{"formula": "ScAuHg", "sg": "P4/mmm", "xc": "PET-OMAD-S (machine-learned potential)", "remark": "without LO-TO splitting", "highest zone-center phonon [cm-1]": 231}
{"formula": "LaBi (lanthanum monobismuthide)", "sg": "P4/mmm", "case": "at 6 gigapascals", "xc": "TM", "volume [Å³/atom]": 28.7}